Simulation summary

With DFT (LDA), we obtain for the magnesium mercury tin arsenide MgHgSn2As4 (I-4, #82) an E_mix (ref. HgSnAs2 and MgSnAs2, both I-42d) of 1.657 meV per atom.